AsH3 on clean Pd(111), adsorbed without dissociation, 0.95/nm² | r2SCAN+rVV10 (remark: at best metastable, as a reacted form is lower in r2SCAN+rVV10) | shortest bond from adsorbate As to surface Pd: 2.55 Å | largest change in As-H bond length on adsorption: 0.002 Å